Calculated properties

* ZrNI on Bi2Te2Se: r2SCAN+rVV10 with HSE06 band edges CBO (ZrNI relative to Bi2Te2Se) 0.849 eV
* Bi2Te2Se/SnSe2 vdW heterojunction: r2SCAN+rVV10 with HSE06 band edges CBO (Bi2Te2Se relative to SnSe2) -0.120 eV
* In2Se3-tet/PbBi2Te4 vdW heterojunction: r2SCAN+rVV10 with HSE06 band edges CBO (In2Se3-tet relative to PbBi2Te4) 1.081 eV
* SnS2/BiTeI vdW heterojunction: r2SCAN+rVV10 with HSE06 band edges CBO (SnS2 relative to BiTeI) 0.426 eV
* BiOI on HfNI: r2SCAN+rVV10 with HSE06 band edges (remark: unreliable, as it has next to no gap) CBO (BiOI relative to HfNI) -0.982 eV
* Bi2Te2Se/WSi2N4 vdW heterojunction: r2SCAN+rVV10 with HSE06 band edges CBO (Bi2Te2Se relative to WSi2N4) -2.090 eV
* GeS/WSi2N4 vdW heterojunction: r2SCAN+rVV10 with HSE06 band edges CBO (GeS relative to WSi2N4) -0.078 eV
* PbBi2Te4/Bi2Te2S vdW heterojunction: r2SCAN+rVV10 with HSE06 band edges CBO (PbBi2Te4 relative to Bi2Te2S) -0.090 eV
* SnS/BiTeI vdW heterojunction: r2SCAN+rVV10 with HSE06 band edges (remark: unreliable, as it has next to no gap) CBO (SnS relative to BiTeI) 2.313 eV
* GeBi2Te4/BiTeI vdW heterojunction: r2SCAN+rVV10 with HSE06 band edges (remark: unreliable, as it has next to no gap) CBO (GeBi2Te4 relative to BiTeI) 0.529 eV
* BiBrTe on GaSe: r2SCAN+rVV10 with HSE06 band edges CBO (BiBrTe relative to GaSe) -1.251 eV
* HfNBr/BiTeCl vdW heterojunction: r2SCAN+rVV10 with HSE06 band edges CBO (HfNBr relative to BiTeCl) 1.858 eV
* MoSeS/BiTeCl vdW heterojunction: r2SCAN+rVV10 with HSE06 band edges CBO (MoSeS relative to BiTeCl) 1.448 eV
* InSe/BiITe vdW heterojunction: r2SCAN+rVV10 with HSE06 band edges CBO (InSe relative to BiITe) 0.688 eV
* PtS2/BiBrTe vdW heterojunction: r2SCAN+rVV10 with HSE06 band edges CBO (PtS2 relative to BiBrTe) 0.434 eV
* BiTeCl/SnS2 vdW heterojunction: r2SCAN+rVV10 with HSE06 band edges CBO (BiTeCl relative to SnS2) -0.929 eV
* GeBi2Te4/WSe2 vdW heterojunction: r2SCAN+rVV10 with HSE06 band edges CBO (GeBi2Te4 relative to WSe2) -1.244 eV
* GeBi2Te4 on SnS2: r2SCAN+rVV10 with HSE06 band edges CBO (GeBi2Te4 relative to SnS2) -0.031 eV
* MoO3/PtO2 vdW heterojunction: r2SCAN+rVV10 with HSE06 band edges CBO (MoO3 relative to PtO2) -1.762 eV
* BiTeBr on MoTe2: r2SCAN+rVV10 with HSE06 band edges (remark: unreliable, as it has next to no gap) CBO (BiTeBr relative to MoTe2) -1.887 eV
* HfS3/BiOI vdW heterojunction: r2SCAN+rVV10 with HSE06 band edges CBO (HfS3 relative to BiOI) 0.222 eV
* GaS/PbBi2Te4 vdW heterojunction: r2SCAN+rVV10 with HSE06 band edges CBO (GaS relative to PbBi2Te4) 1.543 eV
* PbI2/HfNBr vdW heterojunction: r2SCAN+rVV10 with HSE06 band edges CBO (PbI2 relative to HfNBr) -0.299 eV
* BiTeCl/phosphorene vdW heterojunction: r2SCAN+rVV10 with HSE06 band edges (remark: unreliable, as it has next to no gap) CBO (BiTeCl relative to phosphorene) -1.979 eV
* InSe/GeBi2Te4 vdW heterojunction: r2SCAN+rVV10 with HSE06 band edges CBO (InSe relative to GeBi2Te4) 0.723 eV
* BiITe/In2Se3-tet vdW heterojunction: r2SCAN+rVV10 with HSE06 band edges CBO (BiITe relative to In2Se3-tet) -0.759 eV
* HfS2 on GeBi2Te4: r2SCAN+rVV10 with HSE06 band edges CBO (HfS2 relative to GeBi2Te4) 0.013 eV
* BiTeI on MoSe2: r2SCAN+rVV10 with HSE06 band edges CBO (BiTeI relative to MoSe2) -1.489 eV
* BiOBr/Bi2Se3 vdW heterojunction: r2SCAN+rVV10 with HSE06 band edges CBO (BiOBr relative to Bi2Se3) 0.575 eV
* PtSeTe/PdSe2 vdW heterojunction: r2SCAN+rVV10 with HSE06 band edges (remark: this method missed its lab check) CBO (PtSeTe relative to PdSe2) -0.128 eV
* PtSe2/BiClTe vdW heterojunction: r2SCAN+rVV10 with HSE06 band edges CBO (PtSe2 relative to BiClTe) 0.478 eV